Computed values

Crystal  Space group  Theory  Result
monoclinic Au2 Mn2 O5  P2/c, monoclinic  r2SCAN+U  density 8.62 g/cm³; energy above competing phases 39 meV/atom; states at Fermi level 0.13 per eV per atom
cubic Ta1 W1  Fd-3m, cubic  the RPA on the bulk modulus (on r2SCAN's orbitals)  bulk modulus by the RPA 267 GPa
triclinic Gd2 Ni2 O5  P-1, triclinic  r2SCAN+U  volume 12.6 Å³/atom
Cu3VO6  P-1  r²SCAN  net magnetic moment 0.15 μB/atom